Computed values

formula & space group & system & theory & minimum W–F interatomic distance in charge state +1 [Å] & tungsten displacement from the lattice site in the +1 charge state [Å] & minimum W–F interatomic distance in charge state 0 [Å] & tungsten displacement from the lattice site in the 0 charge state [Å] & minimum W–F interatomic distance in charge state -2 [Å] & tungsten displacement from the lattice site in the -2 charge state [Å] \\
\hline
rutile MgF2 & P42/mnm & W_{Mg} center & r²SCAN & 2.05 & 0.00 & 2.09 & 0.01 & 2.02 & 0.83 \\